Calculated properties

* InMoO₄(010) surface (Cmmm), 6.8 Å film: PBEsol+U+SOC calculated Eg 0.81 eV
* SnZrSe₄ (Cmc2₁): HSE06+D3(BJ) calculated Eg 1.05 eV
* Tl4SSe (C2/m), (010) surface, 8.7 Å film: HSE06 hybrid DFT calculated Eg 0.88 eV
* Al₆Ag₅(100) surface (C2/m), 9.3 Å film: HSE06 hybrid DFT calculated Eg 0.00 eV